crystalline Mo3Tc gate electrode on amorphous ZrO2, with 2 O/nm² at the interface | DFT (r2SCAN) (remark: a learned potential made the glass) | Φ_m,vac (separated metal slab) 4.677 eV | unrelaxed W_ad 3.112 J m-2
AuSn(10-11)/c-BN(110) junction | r2SCAN+rVV10 (remark: this method failed a lab check: work of separation) | work of separation (WoS) 0.51 J m-2
RuAl(110) on top of PbWO4(001) (scheelite structure) | r2SCAN+rVV10 with HSE06 band edges | Schottky barrier to the conduction band 1.51 eV
CuAl2(101)/hexagonal Si3N4(10-10) junction | r2SCAN+rVV10 (remark: this method failed a lab check: work of separation) | work of separation (WoS) 2.40 J m-2
Au(111) on top of ZnGa2O4(001) (spinel structure) | r2SCAN+rVV10 with HSE06 band edges | Schottky barrier to the conduction band 1.91 eV
rhombohedral GeTe(11-20)/YF3(010) heterostructure | r2SCAN+rVV10 with HSE06 band edges | VBO (GeTe relative to YF3) 6.13 eV | CBO (GeTe relative to YF3) -3.48 eV
Ca2Ge(100) covered by Nb2B3(010) | r2SCAN+rVV10 with HSE06 band edges (remark: this method failed a lab check: a barrier's change between two metals on one substrate) | Schottky barrier to the conduction band 0.10 eV | Schottky barrier to the valence band 0.60 eV
Pnma CoB(001) on I41/amd LuVO4(110) | r2SCAN+rVV10 with HSE06 band edges (remark: this method failed a lab check: a barrier's change between two metals on one substrate) | Schottky barrier to the conduction band 0.47 eV | Schottky barrier to the valence band 3.95 eV
Fm-3m ThN(100) on Fm-3m NiO(100) | r2SCAN+rVV10 | closest atomic contact across the interface 2.38 Å | interfacial dipole shift -1.63 eV
crystalline Cr3Ir gate electrode on amorphous Al2O3, with 7 O/nm² at the interface | r2SCAN with HSE06 band edges (remark: a learned potential made the glass; doubtful) | Schottky barrier to the valence band 3.03 eV
trigonal La2O3(0001)/PtS(101) junction | r2SCAN+rVV10 | work of separation (WoS) 1.47 J m-2 | closest atomic contact across the interface 2.01 Å | interfacial dipole shift -1.63 eV
β-(Al0.25Ga0.75)2O3/β-AlIn0.5Ga0.5O3 heterojunction on β-Al0.25In0.25Ga1.5O3(010) | a dielectric-dependent hybrid + spin-orbit coupling (remark: this method failed a lab check: barrier for holes) | VBO (β-(Al0.25Ga0.75)2O3 relative to β-AlIn0.5Ga0.5O3) 0.160 eV
V on GaAs(110) | r2SCAN with HSE06 band edges (remark: this method failed a lab check: a barrier's change between two contacts on one III–V crystal; this method failed a lab check: a barrier's change between two nitrides or other such compounds on Si or Ge) | Schottky barrier to the conduction band 0.29 eV | Schottky barrier to the valence band 0.93 eV [observed: V on GaAs: Schottky barrier for electrons 0.8 eV (film, 1e+16 carriers per cm³, MOCVD-grown GaAs, metal deposited in UHV, I-V)]
MoC(10-10)/hexagonal CuAlO2(10-10) junction | r2SCAN+rVV10 | closest atomic contact across the interface 2.21 Å | interfacial dipole shift 0.62 eV
PtIn2(110)/rhombohedral LaAlO3(10-14) junction | r2SCAN+rVV10 (remark: this method failed a lab check: work of separation) | work of separation (WoS) 0.84 J m-2
crystalline AgNb on amorphous Al2O3 with 4.5 O/nm² between them | DFT (r2SCAN) (remark: a learned potential made the glass; this method failed its lab check) | effective work function (EWF) 4.062 eV